First-principles data

Zn$_8$VZr$_3$ in R3m, no. 160
functional: DFT-r2SCAN
μ_0M_s: 0.078 T
spin polarization ratio at the Fermi level: 0.0 %